{"formula": "gaseous chlorodimethylaluminium (AlMe2Cl)", "case": "Al atom (bonded to 2 C and Cl), isolated, in vacuum", "xc": "PBEsol ΔSCF on r2SCAN+rVV10 geometries", "remark": "its lab check passed, but lacked some of these elements; its calibration, in a metal, may not carry over", "vacuum-referenced Al 2p3/2 core-level binding energy calibrated against one experimental peak [eV]": 80.37}
{"formula": "unpassivated Si(100) reconstructed into asymmetric dimers with p(2×2) periodicity", "case": "band of the rock of CH3 bonded to N (the 2nd highest in wavenumber of 3 such; one mode per cell) at the reacting site after the step SiMe3(NMe2) → SiMe3* + NMe2*, cell area 1.2 nm²", "xc": "r2SCAN+rVV10", "remark": "not checked against measurements; this method's intensities are noisy on Si and Ge, and weak ones by twofold or more; the product may have lower forms", "IR band intensity per simulation cell (electric field along the surface normal) [km/mol]": 1.9}
{"formula": "capacitor stack at 0 V (film: wurtzite AlN (0001), both electrodes: Ru (0001))", "case": "10 cation planes thick, hcp Ru strained to fit the film, abrupt single-domain model", "xc": "PBEsol on r2SCAN+rVV10 geometries", "remark": "not checked against measurements; sensitive to the k-mesh", "normal component of the electric field within the film (negative if directed against the polarisation) [MV/cm]": 0.8}
{"formula": "bare Mo(110)", "case": "H2O adsorbed on a full inhibitor layer of butanal (bound by butanal → C4H7O* + ½ H2; 5.9 per nm²), 1.54 nm² cell", "xc": "r2SCAN+rVV10", "remark": "the reference surface relaxed to a lower form", "minimum interatomic distance between H of the adsorbed molecule and O of the substrate surface [Å]": 2.25, "Bader net charge of the adsorbate [e]": -0.02}
{"formula": "clean (100) surface of TiN", "case": "reaction Mo(PhEt)2 → Mo(PhEt)* + PhEt* (Mo(PhEt)2 = bis(ethylbenzene)molybdenum) at a full inhibitor layer of butanethiol (bound by BuSH → C4H9S* + ½ H2; 5.6 per nm²), 1.78 nm² supercell", "xc": "optB88-vdW//r2SCAN+rVV10", "remark": "not checked against measurements; a structure isn't fully relaxed; from a constrained structure, not a true saddle; the inhibitors move aside, over an unknown barrier; the reference layer relaxed to a lower form", "saddle-point energy relative to the isolated reactants [eV]": 9.21, "inhibitor-induced shift in transition-state energy (inhibited minus uninhibited surface, each at its best site) [eV]": 9.37}
{"formula": "amorphous InGaZnO_x (In/Ga/Zn molar ratio 1/1/2)", "case": "O atom (bonded to 3 Zn at 1.83 to 1.92 Å), pristine structure from quench run 1", "xc": "HSE06 on r2SCAN geometries", "remark": "such values missed their lab check; a learned potential made the glass", "NQCC C_Q for ¹⁷O [MHz]": 4.73}
{"formula": "hydrogen-passivated silicon (110) surface outside the reaction site", "case": "reaction SiH3CH3(g) → SiH2CH3* + H* (dissociative adsorption) at two bonded surface atoms (bare Ge and bare Ge), 1.25 nm² surface cell", "xc": "transition-state theory on r2SCAN+rVV10", "remark": "this method missed its lab check on barriers", "common logarithm of the barrier-crossing frequency per free site, in s⁻¹, from the gas at 1 Torr and 400 °C": -0.6, "common logarithm of the barrier-crossing frequency per free site, in s⁻¹, from the gas at 1 Torr and 600 °C": 0.0, "common logarithm of the barrier-crossing frequency per free site, in s⁻¹, from the gas at 1 Torr and 800 °C": 0.4, "common logarithm of the barrier-crossing frequency per free site, in s⁻¹, from the gas at 1 Torr and 1000 °C": 0.7, "log10(k/s⁻¹) from the adsorbed state at 400 °C": 7.0, "log10(k/s⁻¹) from the adsorbed state at 600 °C": 8.1}
{"formula": "hydroxylated bixbyite In2O3(111), with 3.4 bridging OH per nm²", "case": "band of the bend of OH bonded to two In (3 modes per cell), 1.8 nm² cell", "xc": "rev-vdW-DF2", "remark": "such values missed their lab check in r2SCAN+rVV10", "mean harmonic wavenumber weighted by IR intensity [cm⁻¹]": 742}
{"formula": "O interstitial at the asymmetric Σ75 (3 -4 0)/(2 -11 10) grain boundary in fcc Rh (misorientation 52.2°)", "case": "ML-potential energy ranking 116 of 164 (1 = lowest energy), solute loading 0.92 atoms per nm²", "xc": "PBEsol", "remark": "not checked against measurements", "ΔE_seg (reference: solute at its most stable site in bulk Rh, negative = favourable) [eV]": -0.44}
{"formula": "freestanding (100)-oriented antipolar Pbca ZrO2 thin film with a thickness of 6 cation layers", "case": "indexed with a = 10.1 Å, b = 5.3 Å, c = 5.1 Å, coverage of 1 HCl per 27 Å² on each surface", "xc": "r2SCAN+rVV10", "remark": "not checked against measurements", "⟨M–OH⟩ bond length for surface OH shared by 2 metal centers [Å]": 2.13, "average Bader charge on surface OH groups coordinated to 2 metal atoms [e]": -0.68}
{"formula": "clean a-InGaZnO4 slab", "case": "surface O atom (bonded to Ga and In, and to Cl of the adsorbate; 0.1 Å above the adsorbate-free surface's top heavy atom) beside reacted ClF3 (split into ClF2 (on In and O) and F (on Zn)), at a coverage of 0.86/nm²", "xc": "HSE06 ΔSCF on r2SCAN+rVV10 geometries", "remark": "its lab check passed, but had no case like this; one small patch, and a learned potential made the glass; other products may be lower; less sure, as electrons probably drifted into a level that the hole pulls down", "O 1s XPS binding energy referred to the vacuum level of the surface before adsorption and calibrated to a single measured peak [eV]": 540.09, "ΔBE(O 1s) vs. the substrate peak [eV]": 4.04}
{"formula": "trisilylamine adsorbed on fluorinated monoclinic HfO2(001), with 7.6 bridging F per nm²", "case": "coverage 0.95 per nm², reacted: split into Si2NH6 (on Hf) and SiH3 (on O), 1 Si-N bond opened", "xc": "r2SCAN+rVV10", "remark": "not checked against measurements; one of several forms of this termination; the surface is metastable, as it has a lower form; other products may be lower", "reactive adsorption energy from the gas (negative if exothermic) [eV]": -1.29}
{"formula": "gas-phase dissociative electron attachment e⁻ + GaH3(py) → GaH2(py)⁻ + H", "case": "py: pyridine", "xc": "CCSD(T)//ωB97X-D3(BJ)", "remark": "not checked against measurements; a ground state's spin is unsure", "0 K thermochemical threshold energy [eV]": 2.81}
{"formula": "pair of neutral Te and Tl atoms in vacuum", "case": "zero of energy at infinitely separated atoms, lowest electronic state obtained", "xc": "scalar-relativistic Hartree-Fock", "remark": "not checked against measurements; lacks spin-orbit coupling, which matters here", "interaction energy ΔE_int at 1.2 Å [eV]": 153.7, "interaction energy ΔE_int at 1.3 Å [eV]": 100.3, "interaction energy ΔE_int at 1.4 Å [eV]": 66.08, "interaction energy ΔE_int at 1.5 Å [eV]": 43.78, "interaction energy ΔE_int at 1.6 Å [eV]": 29.00, "interaction energy ΔE_int at 1.8 Å [eV]": 12.32}
{"formula": "F atom loss from gas-phase MoH2F2⁻ to give MoH2F⁻", "xc": "ωB97M-V//ωB97X-D3(BJ)", "remark": "not checked against measurements; a ground state's spin is unsure", "energy of dissociation at 0 K [eV]": 5.36}
{"formula": "CH2CO* dissociation into CH2* and CO* on Ru(10-15)", "xc": "non-spin-polarized r2SCAN+rVV10//rev-vdW-DF2", "remark": "the same calculation in rev-vdW-DF2 missed its lab check; these minima needn't be the lowest", "forward barrier height from the neighboring reactant-side minimum to the saddle point [eV]": 0.248, "Ea,rev from the local minimum directly following the TS [eV]": 1.122}
{"formula": "*CH3C(CH3)OH → *CH3C(CH3)O + *H over Cu(111)", "xc": "harmonic transition-state theory on optB88-vdW//rev-vdW-DF2", "remark": "the same calculation in rev-vdW-DF2 missed its lab check on barriers", "log10 of the forward rate constant in s⁻¹ at 200 °C": 11.9, "log10 of the forward rate constant in s⁻¹ at 300 °C": 12.4, "log10 of the forward rate constant in s⁻¹ at 400 °C": 12.8, "common logarithm of the rate constant of the back reaction in s⁻¹ per site, at 300 °C and unit coverages": 5.3}
{"formula": "rock salt AlN with Sc on 50% of the cation sites", "case": "stress-free, one quasi-random Al24Sc24N48 cell", "xc": "r²SCAN", "remark": "the same calculation in r2SCAN+rVV10 missed its lab check", "energy referenced to the wurtzite polymorph [meV per formula unit]": 39.4}
{"formula": "gaseous ScCp2(NCO)", "xc": "PBE0-D3(BJ)", "shortest centre–ligand Sc–C bond length [Å]": 2.456, "r_max(Sc–C), central atom to ligand [Å]": 2.470, "coordination bond length Sc-N, central atom to ligand [Å]": 2.039, "IAO net atomic charge on the central scandium atom [e]": 1.34, "QTAIM atomic charge q(Sc) at the central atom [e]": 1.90}
{"formula": "bare (0001)-oriented cobalt surface", "case": "ordered monolayer of the thiol C11H24OS (R-SH → RS* + ½ H2, R = 11-hydroxyundecyl), molecular coverage 3.81 nm⁻², 1 per periodic cell", "xc": "rev-vdW-DF2", "remark": "not checked against measurements", "reaction energy per molecule relative to the uncoated surface and gas-phase molecules (negative = favorable) [eV]": -2.61, "area-normalized reaction energy with respect to the uncoated substrate and the vapor (negative values favorable) [eV/nm²]": -9.9, "work function Φ of the uncoated substrate [eV]": 5.22}
{"formula": "amorphous Ta2O5 surface bearing 4.7 OH groups per nm²", "case": "reaction O-H* + MoCl5 → O-MoCl4* + HCl at a full inhibitor layer of acetylacetone (enol) (bound by Hacac + OH* → C5H7O2* + H2O; 3.1 per nm²), 1.27 nm² supercell", "xc": "rev-vdW-DF2//r2SCAN+rVV10", "remark": "not checked against measurements; one patch of a glass that a learned potential made; the slab has a lower form", "saddle-point energy relative to the isolated reactants [eV]": 0.32, "activation energy Ea referenced to the adsorbed state [eV]": 1.18, "inhibitor-induced shift in transition-state energy (inhibited minus uninhibited surface, each at its best site) [eV]": 2.26, "adsorbed-product state energy with respect to the isolated reactants [eV]": -1.06, "overall energy change of reaction from isolated reactants to isolated products [eV]": -0.57}
{"formula": "amorphous InGaZnO_x (In/Ga/Zn molar ratio 5/1/3)", "case": "Zn atom (bonded to 4 O; 2.78 Å from the defect) at an O vacancy holding one H (charge -1; as H on metal; the missing O was bonded to 1 Ga and 2 Zn; nearest metals In at 1.6 Å, In at 1.8 Å, Zn at 1.9 Å, Zn at 3.5 Å and In at 3.6 Å)", "xc": "r²SCAN", "remark": "such values missed their lab check; a learned potential made the glass; it may ionize in a larger cell; metals trap two of the electrons, and in HSE06 such forms are almost never as stable as charge +1", "nuclear quadrupole coupling constant C_Q of ⁶⁷Zn [MHz]": 25.6, "electric field gradient asymmetry parameter": 0.46}
{"formula": "isolated Sc atom on defective free-standing ML 1H-WS2 (one V_S, upper S sublayer)", "case": "adatom binding site reached from the lower side", "xc": "r2SCAN+rVV10", "remark": "this method missed its lab check", "z coordinate relative to the sheet's mid-plane [Å]": -3.14}
{"formula": "C on S's site beside a vacancy of S across the layer in free-standing monolayer 2H-MoS2", "xc": "HSE06", "remark": "such sites, shapes and spins missed their lab check", "total spin magnetization for charge state -1 [μB]": 1, "d(C–Mo) to the nearest neighbour at q = -1 [Å]": 1.95, "Bader (QTAIM) charge of the C atom, q = -1 [e]": -1.17}
{"formula": "diamond-cubic germanium", "case": "diffusion of interstitial Al, path: the lowest for long-range travel, charge +1", "xc": "r²SCAN", "remark": "this method missed its lab check", "lowest principal value of the elastic dipole difference, saddle point minus orientation-averaged ground state (positive = expansive) [eV]": -1.5, "intermediate principal value of the saddle-point elastic dipole tensor relative to the orientation-averaged ground state (positive = expansive) [eV]": 3.0, "largest principal value of the saddle-point elastic dipole tensor relative to the orientationally averaged ground-state dipole tensor (positive for lattice expansion) [eV]": 3.0}
{"formula": "quartz (silicon(IV) oxide)", "sg": "P3221, No. 154", "case": "point defect Sn_Si, most stable geometry for each charge state", "xc": "DD-r2SCAN", "remark": "not checked against measurements", "minimum principal component of the elastic dipole tensor for q = 0 (positive = expansive) [eV]": -0.5, "intermediate principal elastic dipole component, charge 0 (sign convention: positive = expansive) [eV]": 3.1, "P1 in the 0 charge state (elastic dipole principal values ordered P1 ≥ P2 ≥ P3, positive for dilatation of the crystal) [eV]": 6.5}
{"formula": "gaseous AlH(NEtMe2)", "case": "name: (ethyldimethylamine)hydridoaluminium", "xc": "binary-encounter-Bethe (BEB) theory on Hartree-Fock orbitals with an ωB97M-V threshold", "remark": "not checked against measurements", "Maxwellian electron-impact ionization rate coefficient at Te = 2 eV [m³/s]": 2.5e-15, "Maxwellian electron-impact ionization rate coefficient at Te = 3 eV [m³/s]": 1e-14, "Maxwellian electron-impact ionization rate coefficient at Te = 5 eV [m³/s]": 4e-14, "Maxwellian electron-impact ionization rate coefficient at Te = 10 eV [m³/s]": 1.5e-13}
{"formula": "O vacancy occupied by two H in amorphous In-Ga oxide with In:Ga = 1:2", "xc": "DD-PBE0", "remark": "a learned potential made the glass; not checked against measurements; a larger cell would probably lower r2SCAN's barrier at some sites", "σ over sites of the lowest single-step Ea (2 M–H → H2, q = 0) [eV]": 0.60, "standard deviation across sites of the minimum single-step activation energy for 2 M–H → M–H + OH (M = metal, q = 0) [eV]": 0.68}
{"formula": "amorphous InGaZnO_x (In/Ga/Zn molar ratio 1/1/4)", "case": "O atom (bonded to 1 In and 3 Zn at 1.94 to 2.20 Å) (the higher in coupling of 2 such), pristine structure from quench run 1", "xc": "LAK on r2SCAN geometries", "remark": "such values missed their lab check; a learned potential made the glass", "NQCC C_Q for ¹⁷O [MHz]": 2.47}
{"formula": "amorphous In-Ga-Zn oxide (In:Ga:Zn = 1:2:1)", "case": "O atom (bonded to 2 In, 1 Ga and 1 Zn at 1.87 to 2.48 Å), defect-free, quenched sample 4", "xc": "LAK on r2SCAN geometries", "remark": "such values missed their lab check; a learned potential made the glass; the sign means little, as η is near 1", "NQCC C_Q for ¹⁷O [MHz]": 2.65}
{"formula": "an extra Mo atom in amorphous La2O3", "case": "charge +1, Fermi level at mid-gap, mean over cells' lowest sites", "xc": "r²SCAN", "remark": "not checked against measurements; a learned potential made the glass; charge or spin leaves the guest in some cells; the glass settled further in some cells", "incorporation energy with respect to bulk Mo [eV]": 2.31, "incorporation energy relative to an isolated Mo atom [eV]": -3.31}
{"formula": "NH/Ni(111)", "case": "surface cell area 0.85 nm²", "xc": "rev-vdW-DF2", "remark": "the surface itself rearranges; lies above a mixture of thinner and denser layers in rev-vdW-DF2", "work function Φ at 10.6 nm⁻² [eV]": 2.84, "Δq_Bader per adsorbate (mean, negative for electron gain) at 10.6 nm⁻² [e]": -0.62}